GW (G₀W₀@PBE) predicts that α-lithium aluminate (-0.5% uniaxial strain along [0001]) has a calculated VBM–CBM gap of 9.0 eV.

PBEsol predicts that cubic dititanium carbide (+1% biaxial strain in the (001) plane) has a calculated VBM–CBM gap of 0.0 eV.

HSE06@PBE predicts that CdHfAs2 (#160) (at 1 GPa) has a calculated VBM–CBM gap of 1.2 eV.

HSE06 predicts that SnGe3Si2N8 (#6) (+2.25% shear strain between [001] and [010]) has a calculated VBM–CBM gap of 3.7 eV.

RPBE gives D019 MoRh3 a calculated VBM–CBM gap of 0.0 eV.

HSE06 predicts that Mn2P2S3Se3 (#146) (-0.5% biaxial strain in the (0001) plane) has a calculated VBM–CBM gap of 2.6 eV.

r2SCAN predicts that fcc lanthanum trihydride (+1% uniaxial strain along [110], other dimensions held) (remark: doubtful: so small a gap may close between the k-points) has a calculated VBM–CBM gap of 0.1 eV. Experiment gives unstrained LaH3 (Fm-3m) an optical gap of 1.87 eV.

revPBE+D3(BJ) gives InGaAl4N6 (P3m1) (at 10 GPa) a calculated VBM–CBM gap of 1.7 eV.